Calculated properties

## 4H-SiC, vanadium substituting for Si next to a F interstitial defect, 4H polytype, charge -1, spin 1/2, on the hexagonal site of Si, about Cs symmetry, nucleus: Si with 4 C at 1.89 to 1.91 Å, 3.11 Å from the atom with the most spin, mean of 2 alike
PBEsol on HSE06 geometries results
remark: a mean over unlike nuclei or directions; the isotropic part lacks core polarization
isotropic hyperfine constant a(²⁹Si): -3.16 MHz
A_dip(²⁹Si) (A∥ = A_iso + 2A_dip): -0.78 MHz

## GaN, P–vacancy defect pair (P_N–Vac_Ga), charge -3, Cs symmetry, local vibrational mode: the highest of 3, in a phonon gap
HSE06 at r²SCAN's lattice results
remark: its lab check passed, but had no case like this
mode frequency (harmonic): 430 cm^-1

## Na-Sc codoped zincblende ZnO with 8.33% and 8.33% of the cations replaced, respectively, 0 GPa, Zn40Na4Sc4O48 quasirandom supercell, single configuration
r²SCAN+rVV10 results
unit-cell volume per cation site: 24.22 Å³

## Si, Au–Sb defect pair (Au_Si–Sb_Si), charge -1, spin 1/2, about Cs symmetry, nucleus: Si with 3 Si at 2.32 to 2.33 Å and 1 Au at 2.35 Å, 2.35 Å from the atom with the most spin
r²SCAN on HSE06 geometries results
spin-up minus spin-down electron count in the atom's Voronoi cell: 0.009 electrons

## hexagonal InN (space group P6_3mc, no. 186), wurtzite phase, under uniaxial tensile stress in the [0001] direction
HSE06 on r²SCAN geometries results
remark: the same calculation in r2SCAN missed its lab check
ideal tensile strength estimated at the r2SCAN peak strain: 25.3 GPa

## gas-phase protolysis TaH2Cp2Cl + HCl → TaHCp2Cl2 + H2
ωB97X-D3(BJ) results
bond length r(Ta–H) (reactant 1, reacting bond): 1.75 Å
Mayer bond order in reactant 1 of the Ta–H bond involved in the reaction: 0.92
Hirshfeld atomic charge on tantalum in reactant 1: 0.35 e
H–Cl interatomic distance for the bond undergoing reaction in the second reactant: 1.28 Å
Mayer's bond order for the reacting hydrogen-chlorine bond in the second-listed reactant: 0.99

## BN (space group F-43m), Cu incorporated on the B sublattice, charge -1, spin 1/2, about Cs symmetry, nucleus: N with 3 B at 1.49 to 1.51 Å and 1 Cu at 1.82 Å, 1.82 Å from the atom with the most spin
r²SCAN on HSE06 geometries results
remark: in a test radical the isotropic part was over 25% off the all-electron value
a_iso(¹⁴N): 5.79 MHz
¹⁴N dipolar HFCC A_dip (A∥ = A_iso + 2A_dip): 4.73 MHz

## pristine hexagonal La2O3(0001), C atom (in C3H9Si; bonded to 3 H and Si; one of 3 alike) of reacted SiHMe3 (split into C3H9Si (on O) and H (on La)), θ = 0.83 nm⁻²
HSE06 ΔSCF on r²SCAN+rVV10 geometries results
remark: its lab check passed, but had no case like this; other products may be lower; a little less sure, as it converged slowly
C 1s core ionization energy (relative to the vacuum level of the surface with no adsorbate, calibrated using one experimental peak): 288.98 eV

## V_Si near the SiO2/4H-SiC(1-100) interface, on the 4H-SiC side, 2.1 Å from interface 2, site with 4 C nearest neighbors
r2SCAN results
remark: one site in one model; the same calculation in HSE06 missed its lab check
Hubbard U of the defect level, U_eff, with q = -2 as the middle charge state: 0.52 eV
Hubbard U of the defect level, U_eff, with q = -3 as the middle charge state: 0.63 eV

## amorphous In-Ga oxide (In:Ga = 3:1), In atom (bonded to 5 O; 3.49 Å from the defect) at interstitial H (charge -1; as H on metal; nearest metals Ga at 1.6 Å, In at 2.3 Å, In at 3.0 Å, Ga at 3.4 Å and In at 3.5 Å)
HSE06 on r²SCAN geometries results
remark: such values missed their lab check, which had only other elements; a learned potential made the glass; usually not the lowest form at this charge; includes a lasting rearrangement of the glass
¹¹⁵In NQCC (C_Q): -268 MHz

## hydroxylated α-Al2O3(0001), with 15.3 bridging OH per nm², C atom (in a molecule with no bond to the surface; bonded to 4 C; C-C 1.51 to 1.54 Å) of intact adsorbed 2,2,6,6-tetramethyl-3,5-heptanedione (enol), coverage 0.73 per nm²
r²SCAN ΔSCF on r²SCAN+rVV10 geometries results
remark: its lab check passed, but had no case like this
C 1s core ionization energy (relative to the vacuum level of the surface with no adsorbate, calibrated using one experimental peak): 290.68 eV

## a regular Si-Si bond near the interface of SiO2 on relaxed Si0.25Ge0.75(001), 0.7 Å into the Si0.25Ge0.75 from interface 2, total charge 0, reaction: Si-Si + NH3 → Si-NH2 + H-Si
r²SCAN+rVV10 results
remark: one path at one site in one model; an end point may not be fully relaxed; not checked against measurements
apparent reaction barrier measured from the isolated neutral site and gaseous NH3: 2.08 eV
formation energy of the final state from the neutral site and gas-phase NH3: -0.02 eV